Calculated properties

| Formula | Case | Functional | Remark | Ionic polarisation using formal charges [μC cm⁻²] |
|---|---|---|---|---|
| rutile TiO2 with 1 Sc for Ti and 1 Cl for O in 8 formula units | lowest arrangement found, stress-free, space group Cm, the ideal rutile cell's axes a ≤ b | DFT (PBEsol) | not checked against measurements; the cell is polar, so this may be a frozen ferroelectric's response; undoped rutile TiO2 comes out much too soft; includes local shifts around the defects | 17.4 |
| anatase polymorph of TiO2 with 1 Mg and 2 Ta incorporated substitutionally at Ti sites for every 8 formula units | lowest-energy arrangement identified, unstressed, Cm, a ≤ b in the ideal anatase setting | DFT (PBEsol) | not checked against measurements; the cell is polar, so this may be a frozen ferroelectric's response; includes local shifts around the defects | 2.5 |
| superlattice of alternating rutile TiO2 and SnO2 layers in the (100) orientation | stress-free P2 phase, 5/1 cation-plane repeat, a, b, c directions of ideal rutile | DFT (PBEsol) | not checked against measurements; the rutile cell can't hold a distortion that may lower it; functionals disagree on whether it's polar; the cell is polar, so this may be a frozen ferroelectric's response; undoped rutile TiO2 comes out much too soft | 13.6 |
| SrTiO3 (perovskite, 4 f.u. cell, 1 Zr in place of Ti) | (111) epilayer, in-plane strain ε∥ = 0%, space group P1, pseudocubic a ≤ b ≤ c | r2SCAN+rVV10 | not checked against measurements; for one orientation of the dopants; the cell is polar, so this may be a frozen ferroelectric's response; omits the quantum motion that keeps real SrTiO3 non-polar; includes local shifts around the defects | 12.2 |
| BaTiO3 (perovskite, 8 f.u. cell, 3 Hf in place of Ti) | Cm structure, one quasi-random supercell, no external stress, pseudo-cubic axes a, b, c from shortest to longest | DFT-LDA | not checked against measurements; the cell is polar, so this may be a frozen ferroelectric's response; includes local shifts around the defects | 15.2 |
| anatase-type TiO2 with Zr occupying 1 of the Ti sites in 8 formula units | (101) film at +2% biaxial strain, space group P1, the ideal anatase cell's axes | DFT-LDA | not checked against measurements; the cell is polar, so this may be a frozen ferroelectric's response; includes local shifts around the defects | 1.6 |
| rutile TiO2 with 4 interstitial H and 1 Ti vacancy in 16 formula units | most favorable arrangement found, cell and ions relaxed, space group C2/m, axes referred to ideal rutile, a ≤ b | DFT-LDA | not checked against measurements; functionals disagree on whether it's polar; undoped rutile TiO2 comes out much too soft; includes local shifts around the defects | 0.0 |
| anatase TiO2 with 4 Te for Ti in 8 formula units | one quasi-random cell, stress-free, space group P1, the ideal anatase cell's axes a ≤ b | r2SCAN+rVV10 | not checked against measurements; the anatase cell is partly reconstructed; functionals give different forms of the anatase cell; the cell is polar, so this may be a frozen ferroelectric's response; includes local shifts around the defects | 28.7 |
| (Al, F) co-doped rutile TiO2 with 1 Al replacing Ti and 1 F replacing O in 8 formula units | energetically preferred among sampled configurations, (110) thin film coherent with RuO2, Cm structure, axes a ≤ b of the rutile parent cell | DFT-LDA | not checked against measurements; the cell is polar, so this may be a frozen ferroelectric's response; undoped rutile TiO2 comes out much too soft; includes local shifts around the defects | 23.2 |
| perovskite SrTiO3 with 4 Ca for Sr in 8 formula units | one quasi-random cell, (001) film at -2% biaxial strain, space group P42mc, pseudocubic axes a ≤ b | DFT (PBEsol) | not checked against measurements; the perovskite cell's tilts and polarity may come from its cation order; for one orientation of the dopants; the cell is polar, so this may be a frozen ferroelectric's response; omits the quantum motion that keeps real SrTiO3 non-polar; includes local shifts around the defects | 40.8 |
| oxygen-deficient Ga-doped rutile TiO2 (2 Ti-site Ga and 1 O vacancy in 8 f.u.) | lowest-energy configuration found, (110) film under +2% biaxial strain, space group P1, ideal rutile axes with a ≤ b | DFT-LDA | not checked against measurements; for one orientation of the dopants; the cell is polar, so this may be a frozen ferroelectric's response; undoped rutile TiO2 comes out much too soft; includes local shifts around the defects | 14.1 |
| anatase TiO2 with 1 Be for Ti and 2 F for O in 8 formula units | lowest arrangement found, stress-free, space group P1, the ideal anatase cell's axes a ≤ b | DFT-LDA | not checked against measurements; the cell is polar, so this may be a frozen ferroelectric's response; includes local shifts around the defects | 17.1 |
| oxygen-deficient Zn-doped rutile TiO2 (1 Ti-site Zn and 1 O vacancy in 8 f.u.) | lowest-energy arrangement identified, zero stress, space group Cm (No. 8), axes of the ideal rutile cell with a ≤ b | DFT-LDA | not checked against measurements; the cell is polar, so this may be a frozen ferroelectric's response; undoped rutile TiO2 comes out much too soft; includes local shifts around the defects | 16.7 |
| perovskite-structured CaTiO3 | (111) film clamped to the lattice of SrRuO3, space group Pc, pseudocubic axes a ≤ b ≤ c | r2SCAN+rVV10 | not checked against measurements; the cell is polar, so this may be a frozen ferroelectric's response | 16.7 |
| anatase TiO2 with 2 Y for Ti and 1 Mo for Ti in 8 formula units | lowest arrangement found, stress-free, space group P1, the ideal anatase cell's axes a ≤ b | DFT-LDA | not checked against measurements; the anatase cell is partly reconstructed; the cell is polar, so this may be a frozen ferroelectric's response; includes local shifts around the defects | 10.8 |
| oxygen-deficient Al-doped rutile TiO2 (2 Ti-site Al and 1 O vacancy in 16 f.u.) | most energetically favorable configuration examined, (101) film with +2% biaxial misfit strain, symmetry P1, ideal rutile parent-cell axes | DFT (PBEsol) | not checked against measurements; the rutile cell can't hold a distortion that may lower it; for one orientation of the dopants; the cell is polar, so this may be a frozen ferroelectric's response; undoped rutile TiO2 comes out much too soft; includes local shifts around the defects | 10.9 |
| SrTiO3 (perovskite, 8 f.u. cell, 5 Ba in place of Sr) | Cm structure, one quasi-random supercell, no external stress, pseudo-cubic axes a, b, c from shortest to longest | r2SCAN+rVV10 | not checked against measurements; the cell is polar, so this may be a frozen ferroelectric's response; omits the quantum motion that keeps real SrTiO3 non-polar; includes local shifts around the defects | 19.7 |
| superlattice of alternating rutile TiO2 and SnO2 layers in the (001) orientation | 1 and 1 cation planes in turn, stress-free, space group Cmm2, the ideal rutile cell's axes a ≤ b | DFT-LDA | not checked against measurements; the cell is polar, so this may be a frozen ferroelectric's response; undoped rutile TiO2 comes out much too soft | 9.2 |
| perovskite CaTiO3 with 1 Ga for Ti and 1 Nb for Ti in 8 formula units | lowest arrangement found, stress-free, space group P1, pseudocubic axes a ≤ b ≤ c | DFT (PBEsol) | not checked against measurements; functionals disagree on how polar it is; the cell is polar, so this may be a frozen ferroelectric's response; includes local shifts around the defects | 4.5 |
| perovskite SrTiO3 | (111) film at +2% biaxial strain, space group Cc, pseudocubic axes a ≤ b ≤ c | r2SCAN+rVV10 | not checked against measurements; functionals give different space groups; the cell is polar, so this may be a frozen ferroelectric's response; omits the quantum motion that keeps real SrTiO3 non-polar | 20.3 |
| perovskite cell of 8 BaTiO3 units with co-substitution of 1 Ti by Al and 1 O by F | minimum-energy configuration among those sampled, fully optimized, Cm symmetry, a ≤ b ≤ c in pseudocubic notation | DFT (PBEsol) | not checked against measurements; the cell is polar, so this may be a frozen ferroelectric's response; includes local shifts around the defects | 18.5 |
| rutile TiO2 with 2 Y for Ti and 1 W for Ti in 8 formula units | lowest arrangement found, stress-free, space group Imm2, the ideal rutile cell's axes a ≤ b | DFT-LDA | not checked against measurements; the cell is polar, so this may be a frozen ferroelectric's response; undoped rutile TiO2 comes out much too soft; includes local shifts around the defects | 12.0 |
| perovskite-structured CaTiO3 | coherently strained (001) film, biaxial ε∥ = +1%, P1 symmetry, referred to pseudocubic axes with b ≥ a | DFT (PBEsol) | not checked against measurements; functionals disagree on how polar it is; the cell is polar, so this may be a frozen ferroelectric's response | 12.8 |
| anatase TiO2 with 1 Mg for Ti and 1 O vacancy in 16 formula units | lowest arrangement found, stress-free, space group Pm, the ideal anatase cell's axes a ≤ b | r2SCAN+rVV10 | not checked against measurements; the cell is polar, so this may be a frozen ferroelectric's response; includes local shifts around the defects | 1.4 |
| SrTiO3 (perovskite, 4 f.u. cell, 3 Ba in place of Sr) | lowest arrangement found, (110) film at -2% biaxial strain, space group Pmm2, pseudocubic axes a ≤ b | DFT-LDA | not checked against measurements; for one orientation of the dopants; the cell is polar, so this may be a frozen ferroelectric's response; omits the quantum motion that keeps real SrTiO3 non-polar; includes local shifts around the defects | 14.5 |
| perovskite CaTiO3 with 2 N substituting for O and 1 O vacancy per 8 formula units | lowest-energy config. found, stress = 0, SG P1, pseudocubic a ≤ b ≤ c | r2SCAN+rVV10 | not checked against measurements; the cell is polar, so this may be a frozen ferroelectric's response; includes local shifts around the defects | 7.5 |
| superlattice of alternating rutile TiO2 and HfO2 layers in the (110) orientation | repeated bilayers of 1 and 1 cation planes, free of stress, Pm symmetry, axes follow the ideal rutile cell, labeled so that a ≤ b | DFT-LDA | not checked against measurements; the cell is polar, so this may be a frozen ferroelectric's response; undoped rutile TiO2 comes out much too soft | 18.8 |
| CaTiO3 (perovskite, 8 f.u. cell, 5 Zr in place of Ti) | one quasirandom arrangement, vanishing stress tensor, sp. gr. P1, pseudocubic directions labeled so that a ≤ b ≤ c | r2SCAN+rVV10 | not checked against measurements; the cell is polar, so this may be a frozen ferroelectric's response; includes local shifts around the defects | 6.2 |
| perovskite-type SrTiO3 co-doped on the Sr sublattice with 1 La and 1 Li per 4 formula units | minimum-energy configuration among those sampled, fully optimized, Cm symmetry, a ≤ b ≤ c in pseudocubic notation | DFT-LDA | not checked against measurements; the cell is polar, so this may be a frozen ferroelectric's response; omits the quantum motion that keeps real SrTiO3 non-polar; includes local shifts around the defects | 31.3 |
| rutile TiO2 supercell (8 formula units) with 1 In and 1 Ta substituting for Ti atoms | lowest-energy configuration in the search, zero-stress geometry, symmetry P1, a ≤ b along the parent rutile axes | DFT (PBEsol) | not checked against measurements; functionals give different space groups; the cell is polar, so this may be a frozen ferroelectric's response; undoped rutile TiO2 comes out much too soft; includes local shifts around the defects | 6.0 |
| perovskite SrTiO3 | (110) film clamped to the lattice of SrVO3, space group Imm2, pseudocubic axes a ≤ b | DFT (PBEsol) | not checked against measurements; functionals disagree on whether it's polar; the cell is polar, so this may be a frozen ferroelectric's response; omits the quantum motion that keeps real SrTiO3 non-polar | 7.0 |
| anatase TiO2 supercell of 8 formula units with 1 Ti replaced by Pb and 1 O vacancy | lowest-energy arrangement identified, unstressed, Cm, a ≤ b in the ideal anatase setting | DFT (PBEsol) | not checked against measurements; the anatase cell is partly reconstructed; an anion lies between two sites, so this means little; the cell is polar, so this may be a frozen ferroelectric's response; includes local shifts around the defects | 38.6 |